| formula | symmetry | theory | theoretical band gap by G0W0 [eV] |
|---|---|---|---|
| α-quartz-type GaAsO4 | - | G0W0@r2SCAN | 6.64 |
| CaMgAl2Si2N6 | Pc | G0W0@r2SCAN | 5.86 |